First-principles data

rhombohedral TiCa2GeO6 in R3 | MACE-MPA-0 (machine-learned potential) | incompressibility: 135 GPa
monoclinic Pt8GeSi3 in Pm | PET-OMat-S (machine-learned potential) | incompressibility: 172 GPa
PbBi in P4/mmm | SevenNet-0 (machine-learned potential) | incompressibility: 45 GPa
trigonal Ge3STe2 in P-3m1 | PET-OMAD-S (machine-learned potential) | incompressibility: 57 GPa
orthorhombic Re3Mo in Pmm2 | MACE-MPA-0 (machine-learned potential) | incompressibility: 278 GPa
Ga2AlN3 in I-4m2 | DFT (PBE) | incompressibility: 178 GPa
tetragonal HgZnS2 in P-4m2 | DFT (PBEsol) | incompressibility: 70 GPa
orthorhombic AuAgTe in Cmcm | DFT (PBEsol) | incompressibility: 42 GPa
monoclinic Ti3ZrGe4Si4 in C2 | PET-MAD-S 1.6 (machine-learned potential) | incompressibility: 115 GPa
rhombohedral AlIn6As4Sb3 in R3m | PET-OMat-S (machine-learned potential) | incompressibility: 43 GPa
ScCu2InO4 in C2/m | MACE-MPA-0 (machine-learned potential) | incompressibility: 118 GPa
MnAg in Pm-3m | DFT (PBEsol) (remark: not the ground state) | incompressibility: 107 GPa
cubic ZnS in F-43m, on the lattice of ZnSe | Stillinger-Weber (force field) | incompressibility: 65 GPa [expt.: unstrained ZnS (cubic, F-43m): bulk modulus = 78 GPa (polycrystal, 293 K, isotropic average from single-crystal data)]
tetragonal ThSbTe in P4/nmm | DFT (PBEsol) | incompressibility: 78 GPa
MnNi3Al2 in P4/mmm | PET-OMat-S (machine-learned potential) | incompressibility: 154 GPa
MgCoO2 in P3m1 | MACE-MPA-0 (machine-learned potential) (remark: not the ground state) | incompressibility: 133 GPa
monoclinic Sn2GeSi5 in Cm | DFT (PBE) | incompressibility: 66 GPa
Ca3PbF8 in P4/mmm | DFT (PBE) | incompressibility: 74 GPa
trigonal Zn2MgS3 in P3m1 | SevenNet-l3i5 (machine-learned potential) | incompressibility: 65 GPa
cubic BiLi3 | DFT (PBEsol) | incompressibility: 30 GPa
trigonal SnHfS4 in P-3m1 | PBE+D3(BJ) | incompressibility: 37 GPa
Mg3Ag13 in P4mm | PET-OMAD-S (machine-learned potential) | incompressibility: 95 GPa
Ga2AlAs3 in I-4m2 | DFT (PBEsol) | incompressibility: 70 GPa
monoclinic B5NP4 in Cm | PET-OMat-S (machine-learned potential) | incompressibility: 172 GPa